DD-PBE0 on HSE06 geometries gives Cu replacing Zr (Cu_Zr) in m-ZrO2 (charge +1, spin 1, about C1 symmetry, nucleus: Zr with 7 O at 2.07 to 2.19 Å, 4.46 Å from the atom with the most spin) (remark: hardly checked against measurements for such a metal; a lower, rearranged state exists; the isotropic part is numerically unsure by about 3 MHz; the isotropic part lacks core polarization) a ⁹¹Zr isotropic hyperfine coupling constant of 6.38 MHz.